Computed values

## α-quartz SiO2 (space group P3221), silicon-site magnesium (Mg_Si), charge -1, spin 1/2, about C1 symmetry, nucleus: O with 2 Si at 1.61 to 1.62 Å, 2.58 Å from the atom with the most spin
HSE06 hybrid DFT results
remark: HSE06, which gave the structure, may spread the hole too far
principal ¹⁷O hyperfine value (smallest in size): 7.55 MHz
principal ¹⁷O hyperfine value (middle in size): 7.60 MHz
principal ¹⁷O hyperfine value (largest in size): -21.3 MHz
core-polarization part of the isotropic ¹⁷O hyperfine coupling: 7.85 MHz

## m-HfO2, hafnium-site molybdenum (Mo_Hf), charge 0, spin 1, about C1 symmetry, nucleus: O with 3 Hf at 2.16 to 2.24 Å and 1 Mo at 2.19 Å, 2.19 Å from the atom with the most spin
HSE06 hybrid DFT results
principal ¹⁷O hyperfine value (smallest in size): 0.45 MHz
principal ¹⁷O hyperfine value (middle in size): -1.30 MHz
principal ¹⁷O hyperfine value (largest in size): 5.44 MHz
core-polarization part of the isotropic ¹⁷O hyperfine coupling: -0.03 MHz